r²SCAN + one-dimensional multiphonon theory with HSE06 coupling run on β-silicon nitride, Au atom occupying a Si lattice site, total spin moment of 1 μB in the 0 charge state and 0 μB in the -1 charge state (remark: the spin is unsure; from an extrapolated curve; near or past the s-wave limit, so it only shows fast capture; depends on where the coupling is taken; such values missed their lab check badly, and real capture can be far faster) finished: direct multiphonon capture cross-section at 300 K (hole capture at charge -1) = 1.3e-13 cm²
HISS + one-dimensional multiphonon theory with HSE06 coupling run on ferroelectric orthorhombic hafnium oxide, Ta atom occupying a Hf lattice site, total spin moment of 1 μB in the 0 charge state and 2 μB in the -1 charge state (remark: such values missed their lab check badly, and real capture can be far faster) finished: direct multiphonon capture cross-section at 300 K (electron capture at charge 0) = 3.7e-15 cm²
HISS + one-dimensional multiphonon theory with HSE06 coupling run on silicon-I, In at a substitutional site neighboring B at a substitutional site, total spin moment of 1 μB in the -1 charge state and 0 μB in the -2 charge state (remark: the pair isn't bound at some charges; from an extrapolated curve; other routes probably dominate; such values missed their lab check badly, and real capture can be far faster) finished: direct multiphonon capture cross-section at 300 K (hole capture at charge -2) = 8.8e-20 cm²
DD-r²SCAN + one-dimensional multiphonon theory with HSE06 coupling run on bixbyite indium oxide, Ni atom occupying an In lattice site, In sublattice position coordinated by 6 O atoms, mean separation 2.18 Å, total spin magnetization 0 μB (charge state +1), 1 μB (charge state 0) (remark: a lower electronic state was found; the host also self-traps holes; other routes probably dominate; such values missed their lab check badly, and real capture can be far faster) finished: direct multiphonon capture cross-section at 300 K (hole capture at charge 0) = 3.1e-16 cm²